HISS run on SnCoGe (F-43m), indium substitutional on germanium (In_Ge), 1 out of 8 finished: density of states within about 0.4 eV of the Fermi level = 0.362 states/eV per atom
DFT-r2SCAN run on Sr2V2O7 (distrontium divanadate) (C2/m) finished: hole mass (harmonic mean over directions) = 2.932 m_e
WC run on MoVS4, neutral vanadium on the molybdenum site in a sheet, supercell size: 36 atoms finished: work function = 6.05 eV
r2SCAN+D3(BJ) run on Sn3Si6C(010) (Imm2), film 3.9 angstroms in thickness finished: calculated band gap = 0.17 eV
MS-B86bl run on Ti5Fe4Ga (P4/mmm) finished: density of states within about 0.4 eV of the Fermi level = 0.557 states/eV per atom
BEEF-vdW run on Ba3ZrRu2O9 (P63/mmc), tin substitutional on ruthenium (Sn_Ru), 1 out of 4 finished: density of states within about 0.4 eV of the Fermi level = 0.453 states/eV per atom
DFT-HSE06 run on MnFeGe (Pmmn), (010) surface, 9.4 Å film (remark: doubtful: it includes the strain energy of another functional's geometry) finished: surface energy = 1.27 J/m2
DFT-r2SCAN run on Cs3RbIr2Cl2Br10 (Pmm2) finished: density = 4.822 g/cm³, mean distance to the nearest neighbour = 2.736 Å, lattice constant a = 7.518 Å, lattice constant b = 7.543 Å, lattice constant c = 10.56 Å, mean distance from Cs to its 12 nearest neighbours = 3.771 Å